DFT results

Formula & Space group & System & Method & Result \\
\hline
Fe6V7 & R-3m & - & PET-OMat-S (machine-learned potential) & volume per atom 12.2 Å3/atom \\
GaIn3S2Te2 & P3m1 & +0.75% equibiaxial strain in (0001) & PBE+D3(BJ) & m_e* 0.09 m0 \\
Al4S2SeTe & P3m1 & - & DFT (LDA) & elastic constant C33 35.09 GPa; elastic constant C44 9.67 GPa; Hill-averaged Poisson ratio 0.246 \\
Ni2RuGe & Fm-3m & - & MS2 & near-Fermi-level density of states (DOS, window half-width ≈ 0.2 eV) 1.002 states/eV per atom; Fermi velocity averaged over the Fermi surface 2.288 10⁵ m/s \\
C2Ge2HfSi3 & P3m1 & 8 GPa & DFT-PBE & lattice parameter along the a axis 3.065 Å; c-axis length 13.97 Å; ρ 6.310 g/cm^3; average nearest-neighbour interatomic distance 2.113 Å; smallest first-neighbour distance of germanium 2.381 Å; first-shell Ge bond distance (max.) 2.640 Å \\
zirconium diarsenide & Pnma & - & DFT-PBE & first-shell As bond distance (max.) 2.994 Å \\
CoMnPd3Pt3 & Pmm2 & - & SevenNet-l3i5 (machine-learned potential) & arithmetic mean of the Voigt and Reuss shear moduli 74.75 GPa; VRH-averaged elastic modulus E 198.2 GPa; Hill-averaged Poisson ratio 0.326; longitudinal wave speed c_L in a polycrystal 4.527 km/s; transverse wave speed c_T in a polycrystalline solid 2.301 km/s; θ_D^el 311.5 K \\
AgAu3Pd2 & C2/m & (001)-plane biaxial strain: +1%, cell clamped out of plane & SevenNet-l3i5 (machine-learned potential) & strain energy 2.953 meV/atom; average in-plane normal stress (+ tensile, − compressive) 2.672 GPa \\